Relaxed structures from a DFT study of the Pd3Si-terminated Fe2P-type Pd2Si(0001) / 7.4 O atoms per nm² / Pd3Si2-terminated Fe2P-type Pd2Si(0001) junction

They can include metastable forms and reference structures, such as a clean host or a free molecule. Learned potentials proposed many of the starting structures, and made any amorphous part.

The stack (O8Pd138Si69), relaxed in r2SCAN under constraints:
215
Lattice="11.2092 0 0 -5.6046 9.7074 0 0 0 41" pbc="T T F"
Si 7.473 0 6.5
Pd 1.868 0.689 6.5
Pd 5.267 1.274 6.5
Pd 9.679 1.274 6.5
Si 1.868 3.236 6.5
Pd 7.473 3.925 6.5
Pd -0.338 4.509 6.5
Pd 4.074 4.509 6.5
Si -3.736 6.472 6.5
Pd 1.868 7.16 6.5
Pd -1.531 7.745 6.5
Pd 5.267 7.745 6.5
Si 0 0 8.251
Si 3.736 0 8.251
Pd 7.473 1.713 8.251
Pd 0.385 2.379 8.251
Pd 3.352 2.379 8.251
Si -1.868 3.236 8.251
Si 5.605 3.236 8.251
Pd 1.868 4.949 8.251
Pd -2.253 5.615 8.251
Pd 5.989 5.615 8.251
Si 0 6.472 8.251
Si 3.736 6.472 8.251
Pd -3.736 8.185 8.251
Pd 0.385 8.851 8.251
Pd 3.352 8.851 8.251
Si 7.473 0 10.001
Pd 1.868 0.689 10.001
Pd 5.267 1.274 10.001
Pd 9.679 1.274 10.001
Si 1.868 3.236 10.001
Pd 7.473 3.925 10.001
Pd -0.338 4.509 10.001
Pd 4.074 4.509 10.001
Si -3.736 6.472 10.001
Pd 1.868 7.16 10.001
Pd -1.531 7.745 10.001
Pd 5.267 7.745 10.001
Si 3.749 0.048 11.745
Si 5.633 3.234 11.738
Pd 1.838 4.948 11.724
Pd -2.256 5.603 11.736
Si -0.024 6.485 11.71
Si 3.72 6.465 11.712
Pd -3.692 8.22 11.735
Pd 0.375 8.873 11.711
Si 5.592 9.686 11.722
Pd 7.476 1.689 11.791
Pd 0.415 2.344 11.8
Pd 3.372 2.449 11.779
Si -1.839 3.211 11.777
Pd 5.985 5.624 11.77
Pd 3.293 8.802 11.771
Pd 5.327 7.889 13.438
Pd 9.714 1.131 13.49
Pd 5.199 1.196 13.549
Si 1.874 3.308 13.545
Pd 7.484 3.926 13.467
Pd -0.325 4.541 13.501
Pd 3.927 4.794 13.528
Si -3.68 6.566 13.458
Pd -1.431 7.711 13.493
Si 1.772 9.612 13.534
Pd 2.118 0.68 13.593
Pd 1.541 7.102 13.581
Pd 7.486 1.688 15.143
Si -1.842 3.205 15.139
Si 5.662 3.289 15.087
Pd 6.01 5.72 15.078
Pd 0.412 2.311 15.152
Pd 3.419 2.585 15.158
Pd -2.288 5.638 15.163
Pd 3.285 8.731 15.191
Si 5.59 9.649 15.179
Pd -3.685 8.229 15.312
Pd 1.78 4.887 15.41
Si 3.708 0.055 15.529
Si -0.013 6.447 15.47
Si 3.683 6.362 15.503
Pd 0.331 8.962 15.46
Pd 9.686 1.203 16.824
Pd 7.347 4.041 16.81
O 3.404 0.987 16.944
Pd -0.746 4.236 16.917
Pd 4.487 4.429 16.943
Pd 5.249 7.669 16.878
Si 7.444 6.477 17.024
Pd 1.869 7.177 16.997
Pd -1.456 7.539 17.009
Si 7.572 0.055 17.13
Pd 5.841 1.733 17.352
O 1.15 0.627 18.189
Si 2.53 1.455 18.22
O 2.328 3.062 18.174
Pd 0.283 8.907 18.583
Pd -3.572 8.066 18.727
Pd 3.515 8.804 18.658
Pd 8.378 2.532 18.838
Pd -2.454 5.489 18.844
Si -0.352 0.775 18.9
Si 6.139 3.484 18.856
O 2.696 5.568 18.924
Pd 5.786 5.947 19.022
O 0.292 4.558 19.063
Si 1.859 4.211 19.225
O 3.243 1.08 19.613
O -0.11 2.223 19.749
Si -0.987 3.705 19.788
Si 3.609 6.658 19.916
Si 4.43 0.098 20.182
Pd -1.373 7.45 20.412
Pd 5.605 8.461 20.426
Pd 6.351 1.432 20.505
Pd 4.612 3.859 20.57
O 2.171 3.653 20.721
Pd 1.701 8.045 20.685
Pd 7.284 4.327 20.8
Si -3.684 6.76 20.778
Pd 9.199 0.763 20.859
Pd -1.483 4.965 21.789
Pd 2.559 5.83 22.126
Pd 5.502 5.99 22.122
Si 0.209 6.658 22.139
Pd -3.285 8.774 22.12
Pd -0.219 2.491 22.27
Pd -0.283 9.098 22.294
Si 0.124 0.061 22.411
Pd 3.974 1.855 22.378
Si 2.03 3.337 22.399
Si 7.583 0.135 22.512
Pd 3.811 8.291 22.468
Pd 8.024 2.487 22.58
Si 5.85 3.498 22.619
Pd 0.53 4.785 23.824
Pd 1.651 1.252 23.902
Si -1.594 3.56 23.91
Pd 3.872 4.122 23.929
Pd 7.476 4.896 23.901
Si 3.784 0.029 23.957
Si 3.947 6.561 24
Pd -1.525 7.211 23.956
Pd 1.553 7.767 24.034
Pd 9.612 0.801 24.118
Pd 6.074 7.944 24.131
Pd 6.085 1.356 24.155
Pd 3.842 1.856 25.725
Pd -0.172 2.576 25.717
Pd 8.06 2.576 25.689
Pd 5.41 5.701 25.745
Si -3.533 6.6 25.673
Si 0.157 0.129 25.797
Si 7.625 0.162 25.794
Si 5.778 3.347 25.772
Pd -1.644 5.083 25.776
Pd 2.426 5.725 25.763
Si 0.17 6.623 25.815
Pd 3.823 8.288 25.774
Pd -3.166 8.962 25.771
Pd -0.26 8.991 25.802
Si 2.037 3.382 25.852
Si 3.892 0.15 27.508
Pd 9.526 0.84 27.479
Pd 1.676 1.39 27.517
Pd 6.105 1.44 27.481
Si -1.702 3.366 27.492
Pd 3.922 4.054 27.521
Pd 0.515 4.644 27.541
Pd 7.317 4.661 27.509
Si 3.912 6.596 27.501
Pd -1.721 7.282 27.532
Pd 1.673 7.863 27.527
Pd 6.102 7.87 27.487
Si 0.166 0.135 29.256
Si 7.639 0.135 29.256
Pd 3.902 1.848 29.256
Pd -0.219 2.515 29.256
Pd 8.023 2.515 29.256
Si 2.034 3.371 29.256
Si 5.771 3.371 29.256
Pd -1.702 5.084 29.256
Pd 2.419 5.751 29.256
Pd 5.386 5.751 29.256
Si -3.57 6.607 29.256
Si 0.166 6.607 29.256
Pd 3.902 8.32 29.256
Pd -3.186 8.986 29.256
Pd -0.219 8.986 29.256
Si 3.902 0.135 31.007
Pd 9.507 0.824 31.007
Pd 1.697 1.409 31.007
Pd 6.108 1.409 31.007
Si -1.702 3.371 31.007
Pd 3.902 4.06 31.007
Pd 0.504 4.645 31.007
Pd 7.301 4.645 31.007
Si 3.902 6.607 31.007
Pd -1.702 7.296 31.007
Pd 1.697 7.881 31.007
Pd 6.108 7.881 31.007
Si 0.166 0.135 32.757
Si 7.639 0.135 32.757
Pd 3.902 1.848 32.757
Pd -0.219 2.515 32.757
Pd 8.023 2.515 32.757
Si 2.034 3.371 32.757
Si 5.771 3.371 32.757
Pd -1.702 5.084 32.757
Pd 2.419 5.751 32.757
Pd 5.386 5.751 32.757
Si -3.57 6.607 32.757
Si 0.166 6.607 32.757
Pd 3.902 8.32 32.757
Pd -3.186 8.986 32.757
Pd -0.219 8.986 32.757

The stack (O8Pd140Si70), relaxed in r2SCAN under constraints:
218
Lattice="11.2092 0 0 -5.6046 9.7074 0 0 0 41" pbc="T T F"
Si 7.473 0 6.5
Pd 1.868 0.689 6.5
Pd 5.267 1.274 6.5
Pd 9.679 1.274 6.5
Si 1.868 3.236 6.5
Pd 7.473 3.925 6.5
Pd -0.338 4.509 6.5
Pd 4.074 4.509 6.5
Si -3.736 6.472 6.5
Pd 1.868 7.16 6.5
Pd -1.531 7.745 6.5
Pd 5.267 7.745 6.5
Si 0 0 8.251
Si 3.736 0 8.251
Pd 7.473 1.713 8.251
Pd 0.385 2.379 8.251
Pd 3.352 2.379 8.251
Si -1.868 3.236 8.251
Si 5.605 3.236 8.251
Pd 1.868 4.949 8.251
Pd -2.253 5.615 8.251
Pd 5.989 5.615 8.251
Si 0 6.472 8.251
Si 3.736 6.472 8.251
Pd -3.736 8.185 8.251
Pd 0.385 8.851 8.251
Pd 3.352 8.851 8.251
Si 7.473 0 10.001
Pd 1.868 0.689 10.001
Pd 5.267 1.274 10.001
Pd 9.679 1.274 10.001
Si 1.868 3.236 10.001
Pd 7.473 3.925 10.001
Pd -0.338 4.509 10.001
Pd 4.074 4.509 10.001
Si -3.736 6.472 10.001
Pd 1.868 7.16 10.001
Pd -1.531 7.745 10.001
Pd 5.267 7.745 10.001
Si 3.723 0.008 11.688
Pd 7.466 1.701 11.745
Si -1.855 3.246 11.724
Si 5.617 3.223 11.729
Pd 1.862 4.95 11.749
Pd 6.026 5.578 11.732
Si 0.013 6.483 11.73
Si 3.745 6.453 11.685
Pd 0.397 2.404 11.784
Pd 3.366 2.41 11.758
Pd -2.228 5.634 11.756
Pd -3.746 8.179 11.776
Pd 3.301 8.818 11.771
Pd 0.358 8.859 11.759
Si 5.579 9.703 11.79
Pd 9.659 1.25 13.431
Pd 5.166 7.601 13.442
Pd 1.966 0.699 13.493
Pd 5.305 1.337 13.536
Si 1.917 3.294 13.544
Pd 7.597 3.918 13.498
Pd 4.033 4.668 13.48
Si 7.492 6.432 13.502
Si 1.792 9.671 13.529
Pd -0.278 4.697 13.607
Pd 1.703 7.116 13.609
Pd -1.51 7.754 13.599
Si 3.705 0.042 15.038
Si 11.145 0.023 15.048
Pd 0.425 2.351 15.095
Pd 7.542 1.697 15.224
Pd 3.438 2.483 15.249
Si -1.856 3.276 15.196
Pd 6.024 5.538 15.241
Pd -3.893 8.143 15.152
Pd 3.333 8.857 15.174
Si 5.701 3.173 15.27
Si 3.753 6.473 15.276
Pd 1.939 4.891 15.42
Pd -2.32 5.748 15.362
Si 0.012 6.488 15.39
Pd 0.327 8.96 15.4
O 3.112 0.044 16.598
Pd 9.783 1.295 16.801
Pd -0.54 4.262 16.815
Pd 1.925 7.282 16.896
Pd 5.137 7.534 16.951
Pd 7.57 3.986 17.125
Si 7.35 6.468 17.149
Si 7.648 0.068 17.183
Pd 5.776 1.552 17.307
Pd 4.582 4.109 17.286
Si 2.295 3.826 17.532
Pd -0.764 6.949 17.616
O 1.848 2.273 17.72
O -2.941 7.629 17.995
Si -3.001 9.255 18.043
Si 0.441 1.5 18.125
O -4.508 9.701 18.405
O 1.145 4.557 18.525
Pd 3.507 6.083 18.74
Pd 3.511 8.837 18.775
Si 0.993 6.234 18.907
Si 6.097 3.175 18.991
O 3.662 0.037 19.148
Pd 8.175 1.832 19.147
Pd 6.232 5.645 19.076
Pd 0.728 8.982 19.065
Pd -1.853 4.735 19.19
O 0.012 2.129 19.581
O 2.593 2.036 20.398
Si -1.174 2.868 20.533
Si 3.705 0.814 20.595
Si -3.097 6.228 20.641
Pd 4.472 3.94 20.655
Pd -0.833 6.949 20.67
Pd 5.971 1.469 20.828
Si 4.368 6.39 20.843
Pd 2.028 7.222 20.838
Pd 10.152 0.413 20.919
Pd 7.422 3.943 20.935
Pd 0.746 4.584 20.914
Pd 6.328 7.79 20.921
Si 2.242 9.613 20.998
Si 2.328 2.968 21.787
Pd -2.563 8.951 22.229
Pd 8.393 1.903 22.497
Pd -1.424 4.529 22.469
Pd 0.364 8.811 22.506
Pd 0.223 2.248 22.634
Pd 2.85 5.231 22.618
Si 0.546 6.29 22.622
Pd 4.059 8.044 22.636
Si -5.008 9.495 22.634
Si 6.108 3.076 22.733
Pd 5.672 5.487 22.666
Pd 4.124 1.733 22.86
Pd -3.137 6.495 22.971
Si -1.374 3.028 24.326
Si -1.263 9.477 24.282
Pd 10.065 0.511 24.426
Pd 1.943 0.883 24.38
Pd 6.427 1.241 24.432
Pd 7.596 4.086 24.371
Pd 0.751 4.518 24.404
Si 4.219 6.332 24.379
Pd -0.945 7.018 24.373
Pd 1.951 7.364 24.401
Pd 6.275 7.858 24.441
Pd 4.424 3.8 24.543
Si -3.185 6.305 25.527
Si 2.417 9.537 25.767
Si 2.412 3.056 25.88
Pd 4.201 1.496 26.098
Pd 0.187 2.285 26.112
Pd -1.428 4.793 26.127
Pd 5.845 5.537 26.134
Pd -2.742 8.581 26.087
Pd 8.449 2.141 26.159
Si 6.151 3.057 26.213
Pd 2.807 5.392 26.181
Pd 4.163 8.015 26.173
Pd 0.216 8.754 26.167
Si -5.067 9.549 26.232
Si 0.544 6.293 26.256
Pd 9.959 0.519 27.903
Pd 2.046 1.046 27.871
Pd 6.444 1.173 27.899
Si -1.324 3.07 27.873
Pd 4.36 3.74 27.872
Pd 7.626 4.258 27.907
Pd 0.837 4.379 27.901
Si 4.298 6.293 27.877
Pd -1.244 6.983 27.901
Pd 2.031 7.516 27.928
Pd 6.452 7.668 27.887
Si -1.338 9.529 27.865
Pd 4.281 1.537 29.633
Pd 0.159 2.203 29.633
Pd 8.402 2.203 29.633
Si 2.412 3.06 29.633
Si 6.149 3.06 29.633
Pd -1.324 4.773 29.633
Pd 2.797 5.439 29.633
Pd 5.764 5.439 29.633
Si -3.192 6.296 29.633
Si 0.544 6.296 29.633
Pd 4.281 8.009 29.633
Pd -2.808 8.675 29.633
Pd 0.159 8.675 29.633
Si -5.06 9.531 29.633
Si 2.412 9.531 29.633
Pd 9.885 0.513 31.384
Pd 2.075 1.098 31.384
Pd 6.486 1.098 31.384
Si -1.324 3.06 31.384
Pd 4.281 3.749 31.384
Pd 0.882 4.333 31.384
Pd 7.679 4.333 31.384
Si 4.281 6.296 31.384
Pd -1.324 6.984 31.384
Pd 2.075 7.569 31.384
Pd 6.486 7.569 31.384
Si -1.324 9.531 31.384
Pd 4.281 1.537 33.134
Pd 0.159 2.203 33.134
Pd 8.402 2.203 33.134
Si 2.412 3.06 33.134
Si 6.149 3.06 33.134
Pd -1.324 4.773 33.134
Pd 2.797 5.439 33.134
Pd 5.764 5.439 33.134
Si -3.192 6.296 33.134
Si 0.544 6.296 33.134
Pd 4.281 8.009 33.134
Pd -2.808 8.675 33.134
Pd 0.159 8.675 33.134
Si -5.06 9.531 33.134
Si 2.412 9.531 33.134

The stack (O8Pd140Si70), relaxed in r2SCAN under constraints:
218
Lattice="11.2092 0 0 -5.6046 9.7074 0 0 0 41" pbc="T T F"
Si 7.473 0 6.5
Pd 1.868 0.689 6.5
Pd 5.267 1.274 6.5
Pd 9.679 1.274 6.5
Si 1.868 3.236 6.5
Pd 7.473 3.925 6.5
Pd -0.338 4.509 6.5
Pd 4.074 4.509 6.5
Si -3.736 6.472 6.5
Pd 1.868 7.16 6.5
Pd -1.531 7.745 6.5
Pd 5.267 7.745 6.5
Si 0 0 8.251
Si 3.736 0 8.251
Pd 7.473 1.713 8.251
Pd 0.385 2.379 8.251
Pd 3.352 2.379 8.251
Si -1.868 3.236 8.251
Si 5.605 3.236 8.251
Pd 1.868 4.949 8.251
Pd -2.253 5.615 8.251
Pd 5.989 5.615 8.251
Si 0 6.472 8.251
Si 3.736 6.472 8.251
Pd -3.736 8.185 8.251
Pd 0.385 8.851 8.251
Pd 3.352 8.851 8.251
Si 7.473 0 10.001
Pd 1.868 0.689 10.001
Pd 5.267 1.274 10.001
Pd 9.679 1.274 10.001
Si 1.868 3.236 10.001
Pd 7.473 3.925 10.001
Pd -0.338 4.509 10.001
Pd 4.074 4.509 10.001
Si -3.736 6.472 10.001
Pd 1.868 7.16 10.001
Pd -1.531 7.745 10.001
Pd 5.267 7.745 10.001
Si 3.718 0.005 11.694
Pd 7.453 1.704 11.747
Si -1.853 3.245 11.706
Si 5.601 3.219 11.729
Pd 1.879 4.948 11.75
Pd -2.216 5.641 11.746
Pd 6.02 5.572 11.73
Si 0.023 6.486 11.729
Si 3.747 6.451 11.699
Pd 0.361 8.865 11.738
Pd 0.401 2.398 11.799
Pd 3.349 2.408 11.752
Pd -3.759 8.178 11.775
Pd 3.31 8.823 11.776
Si 5.58 9.703 11.803
Pd 9.63 1.267 13.438
Pd 1.989 0.679 13.512
Pd 5.251 1.311 13.518
Pd 7.624 3.93 13.474
Pd 4.07 4.602 13.517
Si -3.706 6.436 13.485
Pd 5.146 7.558 13.458
Si 1.778 9.674 13.52
Si 1.938 3.307 13.567
Pd -0.273 4.682 13.595
Pd 1.681 7.133 13.574
Pd -1.511 7.785 13.567
Si 5.546 9.705 14.979
Pd 0.43 2.325 15.07
Si -1.872 3.285 15.142
Pd -3.862 8.14 15.143
Si 3.671 0.018 15.157
Pd 7.478 1.728 15.194
Si 5.636 3.187 15.216
Pd 6.064 5.538 15.243
Pd 3.34 8.835 15.156
Pd 3.394 2.427 15.287
Pd -2.294 5.772 15.34
Pd 1.949 4.92 15.393
Si 3.773 6.415 15.416
Si 0.033 6.486 15.356
Pd 0.316 8.976 15.363
Pd 9.734 1.353 16.726
Pd -0.553 4.22 16.767
O -2.287 9.674 16.792
Pd 1.866 7.342 16.879
Pd 5.221 7.591 16.905
Si 7.596 0.127 17.105
Pd 7.61 4.029 17.149
Pd 4.464 4.19 17.152
Si 7.434 6.469 17.159
Pd 5.731 1.593 17.324
O 1.886 2.199 17.649
Pd -0.792 6.926 17.563
Si 0.436 1.475 17.998
O 1.22 4.606 18.115
Si -3.055 9.228 18.141
O -2.98 7.588 18.175
O -4.631 9.606 18.157
Si 2.536 3.553 18.338
Pd 3.545 8.932 18.636
Pd 3.478 6.214 18.675
Si 6.044 3.248 18.924
Pd 6.088 5.654 18.943
Si 0.944 6.102 18.901
Pd 0.644 8.881 19.016
Pd 8.31 1.98 19.077
Pd -1.649 4.715 19.208
O 3.225 0.166 19.444
O 0.153 2.004 19.537
O 2.648 3.429 19.937
Si -0.914 2.925 20.455
Si 2.368 9.689 20.538
Pd -0.88 7.014 20.579
Si -1.225 9.514 20.557
Pd 6.132 1.465 20.669
Pd 7.459 4.121 20.739
Pd 6.378 7.74 20.742
Pd 4.586 3.841 20.833
Si 4.407 6.296 20.798
Pd 2.085 7.268 20.832
Pd 10.281 0.367 20.917
Pd 0.886 4.619 20.928
Si -3.062 6.311 21.464
Pd 8.709 2.325 22.287
Pd -1.42 4.885 22.43
Pd -2.699 8.534 22.385
Pd 4.159 1.507 22.548
Pd 0.062 8.735 22.504
Pd 0.348 2.263 22.574
Si 6.236 3.051 22.564
Pd 6.03 5.554 22.574
Si 0.57 6.353 22.585
Pd 4.371 7.836 22.646
Si -4.958 9.409 22.605
Pd 2.966 5.329 22.661
Pd 2.484 9.563 22.869
Si 2.493 3.059 23.252
Si -1.277 3.072 24.225
Pd 2.049 0.847 24.293
Pd 4.605 3.722 24.319
Pd 7.696 4.129 24.324
Pd 0.796 4.523 24.265
Si -1.298 9.493 24.293
Pd 10.265 0.514 24.372
Pd 6.387 1.353 24.356
Si 4.443 6.236 24.363
Pd -1.108 6.961 24.382
Pd 2 7.309 24.389
Pd 6.553 7.683 24.426
Si 2.485 9.523 25.466
Si -3.089 6.266 25.855
Pd 4.269 1.518 26.103
Pd 8.54 2.093 26.072
Pd 0.292 2.27 26.068
Pd -1.307 4.721 26.086
Pd 2.908 5.327 26.077
Pd 5.9 5.447 26.121
Pd 4.26 7.998 26.068
Pd -2.674 8.613 26.126
Pd 0.283 8.753 26.067
Si 6.264 3.025 26.179
Si 0.602 6.287 26.156
Si -4.983 9.504 26.17
Si 2.491 3.031 26.365
Si -1.253 3.009 27.827
Si 4.347 6.3 27.822
Pd -1.166 6.952 27.838
Pd 2.099 7.473 27.848
Pd 6.527 7.604 27.837
Si -1.21 9.503 27.839
Pd 10.057 0.478 27.855
Pd 2.122 1.013 27.862
Pd 6.545 1.142 27.857
Pd 4.432 3.735 27.858
Pd 7.745 4.25 27.856
Pd 0.917 4.37 27.852
Pd 4.363 1.509 29.594
Pd 0.242 2.176 29.594
Pd 8.484 2.176 29.594
Si 2.495 3.032 29.594
Si 6.231 3.032 29.594
Pd -1.241 4.745 29.594
Pd 2.88 5.412 29.594
Pd 5.847 5.412 29.594
Si -3.11 6.268 29.594
Si 0.627 6.268 29.594
Pd 4.363 7.981 29.594
Pd -2.725 8.647 29.594
Pd 0.242 8.647 29.594
Si -4.978 9.504 29.594
Si 2.495 9.504 29.594
Pd 9.968 0.485 31.345
Pd 2.158 1.07 31.345
Pd 6.569 1.07 31.345
Si -1.241 3.032 31.345
Pd 4.363 3.721 31.345
Pd 0.964 4.306 31.345
Pd 7.762 4.306 31.345
Si 4.363 6.268 31.345
Pd -1.241 6.957 31.345
Pd 2.158 7.542 31.345
Pd 6.569 7.542 31.345
Si -1.241 9.504 31.345
Pd 4.363 1.509 33.095
Pd 0.242 2.176 33.095
Pd 8.484 2.176 33.095
Si 2.495 3.032 33.095
Si 6.231 3.032 33.095
Pd -1.241 4.745 33.095
Pd 2.88 5.412 33.095
Pd 5.847 5.412 33.095
Si -3.11 6.268 33.095
Si 0.627 6.268 33.095
Pd 4.363 7.981 33.095
Pd -2.725 8.647 33.095
Pd 0.242 8.647 33.095
Si -4.978 9.504 33.095
Si 2.495 9.504 33.095

The stack (O8Pd136Si68), relaxed in r2SCAN under constraints:
212
Lattice="11.2092 0 0 -5.6046 9.7074 0 0 0 41" pbc="T T F"
Si 7.473 0 6.5
Pd 1.868 0.689 6.5
Pd 5.267 1.274 6.5
Pd 9.679 1.274 6.5
Si 1.868 3.236 6.5
Pd 7.473 3.925 6.5
Pd -0.338 4.509 6.5
Pd 4.074 4.509 6.5
Si -3.736 6.472 6.5
Pd 1.868 7.16 6.5
Pd -1.531 7.745 6.5
Pd 5.267 7.745 6.5
Si 0 0 8.251
Si 3.736 0 8.251
Pd 7.473 1.713 8.251
Pd 0.385 2.379 8.251
Pd 3.352 2.379 8.251
Si -1.868 3.236 8.251
Si 5.605 3.236 8.251
Pd 1.868 4.949 8.251
Pd -2.253 5.615 8.251
Pd 5.989 5.615 8.251
Si 0 6.472 8.251
Si 3.736 6.472 8.251
Pd -3.736 8.185 8.251
Pd 0.385 8.851 8.251
Pd 3.352 8.851 8.251
Si 7.473 0 10.001
Pd 1.868 0.689 10.001
Pd 5.267 1.274 10.001
Pd 9.679 1.274 10.001
Si 1.868 3.236 10.001
Pd 7.473 3.925 10.001
Pd -0.338 4.509 10.001
Pd 4.074 4.509 10.001
Si -3.736 6.472 10.001
Pd 1.868 7.16 10.001
Pd -1.531 7.745 10.001
Pd 5.267 7.745 10.001
Si 3.751 0.061 11.725
Si -1.849 3.206 11.685
Si 5.611 3.235 11.69
Pd 1.852 4.951 11.705
Pd 6.015 5.616 11.721
Si -0.01 6.497 11.675
Si 3.731 6.463 11.666
Pd 0.356 8.875 11.733
Si 5.599 9.68 11.705
Pd 7.446 1.686 11.776
Pd 0.425 2.376 11.836
Pd 3.373 2.449 11.794
Pd -2.25 5.586 11.761
Pd -3.682 8.213 11.786
Pd 3.285 8.798 11.774
Pd 9.675 1.163 13.399
Pd 5.275 7.723 13.415
Pd 7.332 3.889 13.48
Pd -0.229 4.736 13.548
Pd 3.977 4.785 13.477
Si -3.693 6.474 13.493
Pd 2.178 0.704 13.624
Pd 5.2 1.15 13.641
Si 1.931 3.383 13.587
Pd 1.593 7.131 13.563
Pd -1.436 7.666 13.594
Si 1.748 9.66 13.565
Si -1.809 3.243 14.656
Si -5.551 9.65 14.907
Pd 0.374 2.345 15.046
Pd 3.321 8.763 15.104
Pd 3.472 2.677 15.216
Pd 6.029 5.664 15.165
Pd 7.667 1.719 15.288
Pd -2.314 5.516 15.271
Si 3.728 6.444 15.285
Pd -3.767 8.162 15.26
Si 5.73 3.228 15.37
Pd 1.83 4.987 15.448
Si -0.047 6.508 15.428
Si -1.851 9.626 15.393
Pd 0.458 8.913 15.549
O 3.369 0.902 16.722
Pd 10.047 0.758 16.852
Pd -1.213 3.565 16.95
Pd -1.675 7.613 16.94
Pd 4.236 4.809 16.959
Pd 7.111 4.02 17.11
Si 7.4 6.486 17.105
Pd 5.254 7.672 17.052
Si 7.734 0.078 17.284
Pd 5.845 1.544 17.324
Pd 2.513 7.225 17.291
Pd 0.229 5.803 17.62
O 1.096 1.155 18.078
Si 2.69 1.287 18.121
O 3.079 2.855 18.354
Pd 0.378 8.576 18.422
Pd 8.359 2.054 18.528
Pd -2.298 5.283 18.752
Pd 6.169 5.919 19.046
Si -0.17 0.77 19.081
Si 3.883 6.604 19.148
Pd 3.537 9.1 19.214
O 3.203 0.328 19.294
O 0.973 4.273 19.288
Si -0.611 3.768 19.549
Si 2.498 3.784 19.554
O 3.46 5.055 19.741
O -0.292 2.173 19.969
Pd 6.217 8.471 20.04
Si -1.103 9.412 20.091
Pd 6.535 0.951 20.264
Pd 7.291 3.757 20.295
Pd -1.039 7.036 20.263
Pd 1.811 7.353 20.387
O 2.541 2.813 20.843
Si -3.337 6.245 20.797
Pd -1.486 4.656 21.669
Si 2.475 9.342 21.733
Pd 4.28 7.778 21.764
Pd -2.855 8.404 21.928
Pd 4.275 1.346 22.008
Pd 8.431 1.966 21.988
Pd 5.943 5.429 21.983
Si 6.123 2.876 22.064
Si 0.383 6.227 22.083
Pd 0.122 8.651 22.139
Pd 0.119 2.056 22.239
Pd 2.67 5.411 22.225
Si -5.071 9.414 22.185
Si 2.349 3.003 22.511
Pd 2.076 0.881 23.744
Si -1.461 2.972 23.698
Pd 4.391 3.664 23.667
Pd 0.608 4.401 23.685
Si 4.33 6.253 23.672
Pd 2.195 7.751 23.725
Pd 9.798 0.26 23.754
Pd 6.461 1.059 23.85
Pd 7.566 4.056 23.77
Pd -1.283 6.823 23.797
Pd 6.367 7.604 23.808
Si -1.405 9.38 23.765
Pd 0.131 2.089 25.435
Pd 2.732 5.321 25.397
Si -3.252 6.162 25.389
Pd 4.224 1.437 25.52
Pd -1.432 4.624 25.535
Pd 5.721 5.332 25.489
Si 0.465 6.181 25.537
Pd -2.834 8.521 25.533
Pd 0.131 8.568 25.508
Pd 8.418 2.046 25.555
Si 2.371 2.949 25.638
Si 6.143 2.929 25.559
Pd 4.238 7.844 25.6
Si -5.111 9.392 25.578
Si 2.388 9.398 25.572
Pd 0.833 4.223 27.236
Pd 9.893 0.386 27.278
Pd 2.018 0.955 27.255
Pd 6.443 0.972 27.271
Si -1.345 2.927 27.261
Pd 4.239 3.639 27.251
Pd 7.607 4.187 27.282
Si 4.222 6.134 27.255
Pd -1.34 6.846 27.271
Pd 2.009 7.408 27.267
Pd 6.469 7.41 27.286
Si -1.357 9.398 27.258
Pd 4.24 1.406 29.014
Pd 0.119 2.072 29.014
Pd 8.361 2.072 29.014
Si 2.372 2.929 29.014
Si 6.108 2.929 29.014
Pd -1.365 4.642 29.014
Pd 2.757 5.308 29.014
Pd 5.724 5.308 29.014
Si -3.233 6.164 29.014
Si 0.504 6.164 29.014
Pd 4.24 7.877 29.014
Pd -2.848 8.544 29.014
Pd 0.119 8.544 29.014
Si -5.101 9.4 29.014
Si 2.372 9.4 29.014
Pd 9.845 0.381 30.764
Pd 2.034 0.966 30.764
Pd 6.446 0.966 30.764
Si -1.365 2.929 30.764
Pd 4.24 3.617 30.764
Pd 0.841 4.202 30.764
Pd 7.639 4.202 30.764
Si 4.24 6.164 30.764
Pd -1.365 6.853 30.764
Pd 2.034 7.438 30.764
Pd 6.446 7.438 30.764
Si -1.365 9.4 30.764
Pd 4.24 1.406 32.515
Pd 0.119 2.072 32.515
Pd 8.361 2.072 32.515
Si 2.372 2.929 32.515
Si 6.108 2.929 32.515
Pd -1.365 4.642 32.515
Pd 2.757 5.308 32.515
Pd 5.724 5.308 32.515
Si -3.233 6.164 32.515
Si 0.504 6.164 32.515
Pd 4.24 7.877 32.515
Pd -2.848 8.544 32.515
Pd 0.119 8.544 32.515
Si -5.101 9.4 32.515
Si 2.372 9.4 32.515
